Computed values

clean Ru(0001) surface, band of the up-and-down vibration of H bonded to three Ru (2 modes per cell) at the reacting site after the step H2 → H* + H* (H2 dissociates at a bond to H), 1.0 nm² supercell | r2SCAN+rVV10 (remark: not checked against measurements; the product may have lower forms) | infrared intensity per cell for polarization perpendicular to the surface 0.5 km/mol
α-Al₂O₃(0001) (hydroxylated, bridging OH: 15.3 nm⁻²), band of the antisymmetric Al-O stretch of O bonded to three Al (one mode per cell) at the reacting site after the step O-SiMe3* + AlMe3 → O-AlMe2* + SiMe4 (earlier: SiMe3(NMe2) binds at O-H and loses NMe2 as HNMe2), 1.4 nm² supercell | DFT (PBEsol) (remark: not checked against measurements; the product may have lower forms) | infrared intensity per cell for polarization perpendicular to the surface 98 km/mol
clean Rh(111) surface, band of the symmetric Rh-C stretch of CH3 bonded to two Rh (one mode per cell) at the reacting site after the step OMe* → O* + CH3* (earlier: OMe is adsorbed alone), 1.0 nm² supercell | rev-vdW-DF2 (remark: not checked against measurements; the product may have lower forms) | infrared intensity per cell for polarization perpendicular to the surface 0.2 km/mol
amorphous SiO₂ surface model (OH coverage = 4.1 nm⁻²), band of the bend of OH bonded to Si (the 2nd highest in wavenumber of 3 such; one mode per cell) at the reacting site after the step O-H* + SiMe3(NC4H8) → O-SiMe2(NC4H8)* + CH4, 1.5 nm² supercell | rev-vdW-DF2 (remark: not checked against measurements; one small patch, and a learned potential made the glass; the product may have lower forms) | infrared intensity per cell for polarization perpendicular to the surface 15 km/mol
clean Mo(110) surface, band of the symmetric Mo-Si stretch of SiH bonded to four Mo (one mode per cell) at the reacting site before the step SiH2* → SiH* + H* (earlier: SiH4 dissociates at its bond to H, then the fragment gives H to the face), 1.1 nm² supercell | rev-vdW-DF2 (remark: not checked against measurements) | infrared intensity per cell for polarization perpendicular to the surface 1.4 km/mol
otherwise clean Si0.75Ge0.25(001)-2×1, band of the Si-Cl stretch of Cl bonded to Si (one mode per cell) at the reacting site before the step Cl* + H* → HCl(g) (at neighbouring atoms of two dimers in one row (Si-Cl and Si-H)), 2.4 nm² supercell | DFT (PBEsol) (remark: not checked against measurements; rough, from few k-points) | in-plane IR intensity per cell (x + y) 24 km/mol
2×1-reconstructed (100) face of silicon with one hydrogen atom chemisorbed on every dimer atom, band of the N-C stretch of CH3 bonded to N (one mode per cell) at the reacting site after the step Si-H* + Hf(NEtMe)4 → Si-NEtMe* + HfH(NEtMe)3, 1.2 nm² supercell | rev-vdW-DF2 (remark: not checked against measurements; the product may have lower forms) | infrared intensity per cell for polarization perpendicular to the surface 21 km/mol
(2×1)-reconstructed Ge(100) surface with each dimer capped by one OH and one H and all OH on the same side of the row, band of the rock of CH3 bonded to C (mixed with the rock of CH2 bonded to C and N; the lower in wavenumber of 2 such; one mode per cell) at the reacting site after the step O-H* + Hf(NEtMe)4 → O-Hf(NEtMe)3* + HNEtMe, 1.3 nm² supercell | DFT (PBEsol) (remark: not checked against measurements; the product may have lower forms) | infrared intensity per cell for polarization perpendicular to the surface 0.0 km/mol
HfO₂(1̄11) (monoclinic, clean surface), band of the antisymmetric Si-C stretch of CH3 bonded to Si (mixed with the rock of CH3 bonded to Si; skeletal bend at Si bonded to two C, N and O; one mode per cell) at the reacting site after the step SiMe2(NMe2)2 → SiMe2(NMe2)* + NMe2*, 1.3 nm² supercell | DFT (PBEsol) (remark: not checked against measurements; the product may have lower forms) | infrared intensity per cell for polarization perpendicular to the surface 0.7 km/mol
Si₀.₅Ge₀.₅(100) with OH on the Si atom and H on the Ge atom of every dimer, alternating sides along the row, band of the bend of GeH bonded to three Si (2 modes per cell) at the reacting site before the step O-H* + SiMe3(NMe2) → O-SiMe3* + HNMe2, 1.2 nm² supercell | DFT (PBEsol) (remark: not checked against measurements; one random arrangement of the alloy) | infrared intensity per cell for polarization perpendicular to the surface 1.0 km/mol
clean Ir(111) surface, band of the Mo-Cl stretch of Cl bonded to Mo (one mode per cell) at the reacting site after the step MoO2Cl2 → MoOCl2* + O*, 1.0 nm² supercell | DFT (PBEsol) (remark: not checked against measurements; the product may have lower forms) | infrared intensity per cell for polarization perpendicular to the surface 35 km/mol
amorphous InGaZnO4 with 6.9 OH per nm², band of the O-H stretch of OH bonded to Hf and In (one mode per cell) at the reacting site after the step O-HfCl3* + H2O → O-HfCl2(OH)* + HCl (earlier: HfCl4 binds at O-H and loses Cl as HCl), 1.2 nm² cell | r2SCAN+rVV10 (remark: not checked against measurements; one small patch, and a learned potential made the glass; other bonds also changed, which the equation doesn't show; the product may have lower forms) | infrared intensity per cell for polarization perpendicular to the surface 40 km/mol
β-Si₃N₄(0001) surface terminated with 6.0 NH₂ and 6.0 NH per nm², band of the wag of NH2 bonded to Hf and Si (the 3rd highest in wavenumber of 3 such; one mode per cell) at the reacting site before the step N-H* + N-HfCl3* → (N)2HfCl2* + HCl (earlier: HfCl4 binds at N-H and loses Cl as HCl), 1.5 nm² supercell | rev-vdW-DF2 (remark: not checked against measurements; less sure, as it couples to atoms that were held) | infrared intensity per cell for polarization perpendicular to the surface 12 km/mol
GaN(101̄0) surface with each top-layer Ga capped by one NH₂ and each top-layer N by one H, band of the rock of CH3 bonded to Si (mixed with the antisymmetric Si-C stretch of CH3 bonded to Si; the 2nd highest in wavenumber of 3 such; 2 modes per cell) at the reacting site after the step N-H* + SiMe3(NMe2) → N-SiMe3* + HNMe2, 1.0 nm² supercell | DFT (PBEsol) (remark: not checked against measurements; another conformer than in r2SCAN+rVV10; the product may have lower forms; rough, from few k-points) | in-plane IR intensity per cell (x + y) 92 km/mol
hydroxylated (1̄11)-oriented monoclinic ZrO₂ surface with 4.5 × 10¹⁴ bridging OH/cm², band of the bend of OH bonded to Hf and two Zr (the higher in wavenumber of 2 such; one mode per cell) at the reacting site before the step O-H* + O-HfCl3* → (O)2HfCl2* + HCl (earlier: HfCl4 binds at O-H and loses Cl as HCl), 1.3 nm² supercell | DFT (PBEsol) (remark: not checked against measurements) | infrared intensity per cell for polarization perpendicular to the surface 37 km/mol
zinc-blende ZnS(110) with 1 ML of H₂S (one per surface Zn), one-third dissociated into SH and H, band of the S-H stretch of weakly hydrogen-bonded SH2 bonded to Zn (the higher in wavenumber of 2 such; one mode per cell) at the reacting site before the step S-H* + MoO2Cl2 → S-MoO2Cl* + HCl, 1.2 nm² supercell | DFT (PBEsol) (remark: not checked against measurements; rough, from few k-points) | in-plane IR intensity per cell (x + y) 900 km/mol
bare W(110), band of the antisymmetric C-H stretch of CH3 bonded to Si and W (2 modes per cell) at the reacting site after the step SiMe3(NMe2) → SiMe3* + NMe2*, 1.1 nm² cell | DFT (PBEsol) (remark: not checked against measurements; the product may have lower forms) | infrared intensity per cell for polarization perpendicular to the surface 0.0 km/mol
clean (001) surface of Si₀.₂₅Ge₀.₇₅, 2×1-reconstructed, band of the symmetric As-H stretch of AsH2 bonded to Si (one mode per cell) at the reacting site after the step AsH3(g) → AsH2* + H* (at the two atoms of one dimer (bare Si and bare Si)), 2.5 nm² supercell | r2SCAN+rVV10 (remark: not checked against measurements; the product may have lower forms) | infrared intensity per cell for polarization perpendicular to the surface 0.2 km/mol
bare GaAs(110) surface with no adsorbates, band of the Ga-N stretch of N bonded to two C and Ga (mixed with the motion of the slab's own bonds; skeletal bend at N bonded to two C and Ga; the lower in wavenumber of 2 such; one mode per cell) at the reacting site after the step SiMe3(NMe2) → SiMe3* + NMe2*, 1.4 nm² supercell | DFT (PBEsol) (remark: not checked against measurements; the product may have lower forms) | infrared intensity per cell for polarization perpendicular to the surface 0.8 km/mol
bare InAs(110) surface with no adsorbates, band of the Hf-Cl stretch of Cl bonded to Hf (the lower in wavenumber of 2 such; one mode per cell) at the reacting site after the step HfCl4 → HfCl3* + Cl*, 1.6 nm² supercell | DFT (PBEsol) (remark: not checked against measurements; the product may have lower forms) | infrared intensity per cell for polarization perpendicular to the surface 0.0 km/mol